First-principles data

With PBEsol, we obtain for YAl2Ga2N5 in R3m a lowest optical phonon frequency at Γ (imaginary shown as negative) of 23.58 cm-1, a relative permittivity ε_r (electronic contribution, averaged over directions) of 6.182, a n_∞ (orientational average) of 2.486 and a n_e − n_o of -0.151.
Calculations on Sr2MgZn in P4/mmm with PBEsol yield a lowest optical phonon frequency at Γ (imaginary shown as negative) of 79.82 cm-1.